1. tetragonal KNaLiVSe4 in I-4, tetragonal: r2SCAN+D3(BJ) volume 26.5 Å³ per atom
2. triclinic Zr4W in P-1, triclinic: r2SCAN meta-GGA volume 21.6 Å³ per atom
3. tetragonal BaPd2P4 in I4/mmm, tetragonal: r2SCAN meta-GGA resistivity at 300 K 48.3 μΩ cm
4. Rb2AuF in R-3m: r2SCAN meta-GGA hole mass (harmonic mean over directions) 1.932 m_e
5. hexagonal YPd2Al3 in P6/mmm, hexagonal, +3% isotropic strain within the (10-10) plane: PET-OMat-S (machine-learned potential) energy relative to the unstrained cell 19.70 meV/atom, mean in-plane stress, positive in tension 5.678 GPa
6. monoclinic Bi2AsP5S12 in Pm, monoclinic: DFT-LDA calculated band gap 0.32 eV
7. CaPt3Cu2 in P6/mmm: TM energy of formation -0.40 eV per atom
8. MgPb4Se4S in Immm: GGA-PBEsol hole mass (harmonic mean over directions) 0.188 m_e, shear modulus (Hill average) 29.55 GPa, Young's modulus (Hill average) 75.28 GPa, highest zone-centre vibration of the computed cell 238.0 cm⁻¹, Poisson's ratio (Hill average) 0.274, longitudinal speed of sound in a polycrystal 3.548 km/s